First-principles data

r²SCAN+U gives Rb2Cu3PuF12 in P-1 a sizes of spin moments (with spin-orbit coupling, Cu) of 0.75 μB, a sizes of spin moments (with spin-orbit coupling, Pu) of 3.36 μB and a net spin moment (with spin-orbit coupling) of 2.86 μB per formula unit.
r²SCAN+U+rVV10 shifted to the HSE06 gap gives NaFeI4 in I-4 a calculated onset above band gap of 0.00 eV, an onset of direct absorption at 10 per μm of 2.47 eV, a direct absorption at 589 nm of 0.00 per μm and an efficiency of an ideal solar cell 0.5 μm thick by direct absorption of 14.0 %.
r²SCAN+U predicts that ZrVO4 in C2/m has an electron mass (along b) of 4.9 m_e and an electron mass (along c) of 7.8 m_e.
DFT (r2SCAN) gives LiPdGa2 in Fm-3m an absorption of a small sphere in water (400 to 700 nm) of 14 μm²/μm³ and an absorption of a small sphere in water (700 to 1350 nm) of 5.9 μm²/μm³.
r²SCAN shifted to the HSE06 gap predicts that disodium hydrogen phosphate in P21/c has a refractive index at long wavelengths of 1.51, an electronic permittivity of 2.29, a refractive index at 589 nm of 1.52, a birefringence at long wavelengths of 0.050, a birefringence at 589 nm of 0.051 and a Abbe number of 80. When Na2HPO4 (P21/m) is measured, the refractive index is 1.525 (at 589 nm, greatest principal value).
DFT (r2SCAN) gives LaPtZn in P-62m an elastic constant (C11) of 116 GPa, an elastic constant (C12) of 66.7 GPa, an elastic constant (C13) of 79.4 GPa, an elastic constant (C33) of 140 GPa and an elastic constant (C44) of 37.3 GPa.
DFT (r2SCAN) gives YNiAl5 in P4/mmm a shear modulus of 73.1 GPa, a Young's modulus of 175 GPa, a Poisson ratio of 0.20, a density of 3.91 g/cm³, a hydrostatic bulk modulus of 97.3 GPa and a universal anisotropy index of 0.18.
r²SCAN+U predicts that Fr5PuO6 in C2/m has an energy above hull of 0.0 meV/atom and a density of 8.02 g/cm³.
DFT (r2SCAN) gives ScZr5N6 in C2/m a states at the Fermi level per eV per atom of its element (Sc 3d) of 0.26, a states at the Fermi level per eV per atom of its element (Zr 4d) of 0.48 and a states at the Fermi level per eV per atom of its element (N 2p) of 0.094.
r²SCAN+rVV10 predicts that BiAlS2 in P3m1 has a permittivity at 633 nm (ε1) of 8.4 and a permittivity at 633 nm (ε2) of 4.3.
r²SCAN shifted to the HSE06 gap gives TbYO2(OH)2 in Pm (remark: 4f levels left out) an onset of direct absorption at 1 per μm of 6.22 eV, a calculated onset above band gap of 0.52 eV, an onset of direct absorption at 10 per μm of 6.54 eV, a direct absorption at 589 nm of 0.00 per μm and an efficiency of an ideal solar cell 0.5 μm thick by direct absorption of 0.0 %.
r²SCAN+rVV10 predicts that C11H10Cl2CuIN2S2 in P-1 has an energy above hull of 289 meV/atom, a cohesive energy of 4.60 eV/atom, a density of 2.09 g/cm³ and a formation energy with spin-orbit coupling of -0.047 eV/atom.
DFT (r2SCAN) gives Cr2RuRh in Pmmn a mean Bader charge (Cr) of 0.78 e, a mean Bader charge (Ru) of -0.69 e and a mean Bader charge (Rh) of -0.86 e.
r²SCAN shifted to the HSE06 gap gives InHf2(PO4)3 in R-3c a refractive index at long wavelengths of 1.75, an electronic permittivity of 3.07, a refractive index at 589 nm of 1.78, a birefringence at long wavelengths of 0.027, a birefringence at 589 nm of 0.025 and a Abbe number of 37.
r²SCAN+U gives BiCoRhO6 in P312 a mean Bader basin volume (Bi) of 15.2 Å³, a mean Bader basin volume (Co) of 6.9 Å³, a mean Bader basin volume (Rh) of 10.2 Å³ and a mean Bader basin volume (O) of 11.5 Å³.
DFT (r2SCAN) predicts that Y4AgSe3 in Cmmm has a mean Bader basin volume (Ag) of 34.7 Å³, a mean Bader basin volume (Y) of 16.4 Å³ and a mean Bader basin volume (Se) of 32.1 Å³.
DFT (r2SCAN) gives BiCuS3 in Pnma a formation energy of -0.22 eV per atom.
DFT (r2SCAN) predicts that PdPt2Sn4 in R-3m has a colour CIELAB (L*) of 79, a colour CIELAB (a*) of 4, a colour CIELAB (b*) of -2 and a colour CIELAB (C*) of 4.
DFT (r2SCAN) predicts that Ba3PdSn3 in C2/m has a field gradient Vzz (Pd) of -9.98 ×10²¹ V/m², a field gradient's asymmetry (Pd) of 0.80, a quadrupole coupling size (Pd) of 159 MHz and a highest NQR line (Pd) of 43.6 MHz.
r²SCAN+U gives manganese(III) fluoride in P21/c a site moments (Mn) of 3.30 μB. Experimentally, MnF3 (monoclinic, C2/c) has an ordered moment of 4 μB (for Mn, 4.2 K).
r²SCAN shifted to the HSE06 gap + spin-orbit coupling predicts that LiUO2(AsO4)·4H2O in P4/n has a refractive index at 589 nm (across c) of 1.59 and a refractive index at 589 nm (along c) of 1.68.
DFT (r2SCAN) gives Ti4SnP2S in P-6m2 an interband ε2 (0.5 eV) of 58, an interband ε2 (0.75 eV) of 44, an interband ε2 (1 eV) of 33, an interband ε2 (1.25 eV) of 28, an interband ε2 (1.5 eV) of 28 and an interband ε2 (2 eV) of 14.
DFT (r2SCAN) predicts that Co3Ir in Pmmn has a log moment slope with log volume of 0.68 and a hydrostatic bulk modulus of 246 GPa.
DFT (r2SCAN) gives HfZr3Rh2 in P4mm a states at Fermi level with spin-orbit coupling of 0.70 per eV per atom and a cohesive energy with spin-orbit coupling of 6.16 eV/atom.